Calculated properties

crystal	case	functional	remark	Ea for desorption of the gaseous product (Arrhenius, 250 °C) [eV]	250 °C desorption rate constant of the gaseous product, as log10(k/s⁻¹)
amorphous HfO2 with 6.7×10¹⁴ OH/cm²	reaction O-H* + Hf(MeCp)2Me2 → O-Hf(MeCp)2Me* + CH4 (Hf(MeCp)2Me2 = dimethylbis(methylcyclopentadienyl)hafnium), 1.19 nm² periodic slab, gas held at 10 Pa	transition-state theory on optB88-vdW//r2SCAN+rVV10	not checked against measurements; one patch of a glass that a learned potential made	0.22	10.8
amorphous SiO2 with 4.1×10¹⁴ OH/cm²	reaction [CH3O3S]* + Hf(NMe2)4 → NMe2* + [CH3O3S]Hf(NMe2)3 (Hf(NMe2)4 = tetrakis(dimethylamido)hafnium) at a full inhibitor layer of methanesulfonic acid (bound by MeSO3H + OH* → CH3SO3* + H2O; 3.4 per nm²), 1.45 nm² periodic slab, gas held at 10 Pa	transition-state theory on ωB97M-V//r2SCAN+rVV10	not checked against measurements; one patch of a glass that a learned potential made; the separated products may be too high; the slab has a lower form; with estimated vibrations	0.97	11.8